Computed values

Compound  Case  Method  Remark  Ground-state partial charge on Ti from Bader analysis [e]  Q_Bader of Ti (final state, incl. core-hole charge) [e]
bare (100) face of TiN  surface Ti atom (bonded to 5 N, and to Al of the adsorbate; 0.2 Å below the adsorbate-free surface's top heavy atom) beside the adsorbed product of the step AlMe2(OiPr) → AlMe(OiPr)* + Me*, coverage 0.86 per nm²  r2SCAN on r2SCAN+rVV10 geometries  the program warned about the relaxation's electronic state; the product may have lower forms  1.70  1.32